the Ba₂GaSnAs(100) surface (P2₁/m) (7.5 Å thin film) was studied in PBEsol, where its theoretical bandgap energy equals 0.00 eV.